Calculated properties

AlMg (001) [#10], slab thickness = 7.6 Å by DFT-PBEsol -> specific surface energy 0.67 J/m²
MoSi2-type PdTi2 (100), slab thickness = 6.2 Å by AM05 (remark: doubtful: it includes the strain energy of another functional's geometry) -> specific surface energy 2.35 J/m²